Simulation summary

Ta5Nb2Te (P4/nmm) by r2SCAN → average volume per atom 19.6 Å^3/atom
Cs2Pt(CN)4 (I4/mcm) by r2SCAN → average volume per atom 22.4 Å^3/atom
SnTiPbO6 (Pca2_1) by r2SCAN+rVV10 → average volume per atom 11.7 Å^3/atom
AgGe23O47 (Pm) by r2SCAN → average volume per atom 9.6 Å^3/atom
La7Ti8Sb8O48B (P3) by r2SCAN → average volume per atom 13.6 Å^3/atom
CaLaO2 (R-3m) by r2SCANh → average volume per atom 15.3 Å^3/atom
Zr2KN3 (P-3m1) by r2SCAN → average volume per atom 14.2 Å^3/atom
Al7YLu8O24 (P-1) by PBE0 → average volume per atom 10.4 Å^3/atom